formula, system, functional, remark, log10 of the backward rate constant in site⁻¹ s⁻¹ at 300 °C and unit coverages
"bond-breaking step CH3CH2I* → CH3CHI* + H* on oxygen-precovered molybdenum (110), 10.7 O nm⁻²", surface cell area 1.12 nm², harmonic transition-state theory on RPBE//rev-vdW-DF2, "the layer rearranges into a higher form than its reference, and a lower one may exist; an adsorbed state may be short-lived; the layer rearranges into a lower form than its reference; the layer has a lower arrangement that the search missed; further bonds break past the saddle", 7.6